Calculated properties

| Compound | Space group | Theory | Shear elastic modulus [GPa] | E [GPa] |
|---|---|---|---|---|
| AlI₃ | No. 14 | r2SCAN+rVV10 | 6 | 14 |
| CaMg₃O₄ | No. 194 | r2SCAN meta-GGA | 106 | 258 |
| Ni₂GaSn | No. 31 | r2SCAN+rVV10 | 54 | 144 |
| Sc₆V₂₄C₂₅ | No. 83 | r2SCAN meta-GGA | 164 | 399 |
| Sc₂Zr₂Mn₃Fe₃Ru₂ | No. 187 | r2SCAN meta-GGA | 65 | 163 |
| Hf2MnCo3 | R-3m | r2SCAN meta-GGA | 78 | 202 |
| BiZnO₂Cl | No. 99 | r2SCAN+D4 | 25 | 67 |
| SrNi₄Sb₂ | No. 140 | r2SCAN meta-GGA | 38 | 103 |
| (AsH₃)(H₂S)₇(As₄S₄)₄ | No. 1 | r2SCAN+rVV10 | 4 | 11 |
| LiMgPtGa | No. 164 | DFT (PBEsol) | 30 | 80 |
| Zn₂Be₈Se₇S₃ | No. 3 | r2SCAN+rVV10 | 53 | 131 |
| Na₂Ti₄O₉ | No. 11 | r2SCAN meta-GGA | 31 | 82 |
| Lu₂SCl₄ | No. 52 | r2SCAN meta-GGA | 6 | 15 |
| CaCu₇O₁₂ | No. 204 | r2SCAN meta-GGA | 78 | 206 |
| LaYPd5Si2 | P4/mmm | r2SCAN meta-GGA | 50 | 132 |
| α-GeSe | - | r2SCAN+rVV10 | 20 | 49 |